DFT results

## monoclinic PbLi₂GeTe₂SSe (#8)
optPBE-vdW results
remark: doubtful
directional harmonic mean hole mass ⟨1/mh*⟩⁻¹: 0.550 mₑ

## monoclinic Zn₃HgS₂Se₂ (#6)
DFT-LDA results
directional harmonic mean hole mass ⟨1/mh*⟩⁻¹: 0.225 mₑ
Hill shear modulus: 27.29 GPa
polycrystalline Young's modulus (Hill): 72.76 GPa
νH: 0.333
longitudinal wave speed cL in a polycrystal: 4.287 km s⁻¹

## tetragonal HfGe₅N₈ (#82)
DFT (PBEsol) results
remark: doubtful
directional harmonic mean hole mass ⟨1/mh*⟩⁻¹: 1.068 mₑ

## trigonal La₂Cs₂SSe₃ (#156)
r2SCAN meta-GGA results
directional harmonic mean hole mass ⟨1/mh*⟩⁻¹: 0.936 mₑ

## orthorhombic MgRb₂CsBr₅ (#71)
mBEEF results
remark: doubtful
directional harmonic mean hole mass ⟨1/mh*⟩⁻¹: 2.687 mₑ

## rhombohedral RbAsTe₂ (#160)
PBEsol+D3(BJ) results
directional harmonic mean hole mass ⟨1/mh*⟩⁻¹: 0.806 mₑ

## tetragonal CdRb₂F₄ (#139)
vdW-DF3-opt1 results
directional harmonic mean hole mass ⟨1/mh*⟩⁻¹: 0.963 mₑ

## rhombohedral Sc₂MgO₄ (#160)
r2SCAN meta-GGA results
remark: doubtful
directional harmonic mean hole mass ⟨1/mh*⟩⁻¹: 3.075 mₑ